When the Mo(i) defect in monoclinic YAl3N4 in Cm (alloy with an ordered atomic arrangement) is calculated with HSE (remark: this charge state isn't settled), the nearest-neighbor Mo-N distance (charge state +4) is 1.87 angstrom, the nearest-neighbor Mo-N distance (charge state +3) is 2.16 angstrom, the nearest-neighbor Mo-N distance (charge state +2) is 2.25 angstrom, the nearest-neighbor Mo-N distance (charge state +1) is 2.33 angstrom and the nearest-neighbor Mo-N distance (charge state -1) is 1.89 angstrom. When the Mo(i) defect in orthorhombic Si2ON2 in Cmc21 is calculated with HSE, the nearest-neighbor Mo-N distance (charge state -4) is 2.32 angstrom. We ran r²SCAN on the Mo(In) defect in monoclinic InAl7N8 in Cm (alloy with an ordered atomic arrangement) and found that its nearest-neighbor Mo-N distance (charge state 0) is 1.98 angstrom, its off-center displacement of Mo (charge state 0) is 0.19 angstrom, its nearest-neighbor Mo-N distance (charge state -1) is 2.04 angstrom and its off-center displacement of Mo (charge state -1) is 0.18 angstrom. We ran r²SCAN on interstitial Mo in wurtzite GaN in P63mc and found that its nearest-neighbor Mo-N distance (charge state +4) is 1.76 angstrom, its nearest-neighbor Mo-N distance (charge state +3) is 2.04 angstrom, its nearest-neighbor Mo-N distance (charge state +2) is 2.07 angstrom and its nearest-neighbor Mo-N distance (charge state +1) is 2.24 angstrom. We ran HSE on the Mo(Ga) defect in monoclinic GaAl7N8 in Cm (alloy with an ordered atomic arrangement) and found that its nearest-neighbor Mo-N distance (charge state +3) is 1.85 angstrom, its off-center displacement of Mo (charge state +3) is 0.04 angstrom, its nearest-neighbor Mo-N distance (charge state +2) is 1.89 angstrom, its off-center displacement of Mo (charge state +2) is 0.09 angstrom, its nearest-neighbor Mo-N distance (charge state +1) is 1.96 angstrom and its off-center displacement of Mo (charge state +1) is 0.15 angstrom.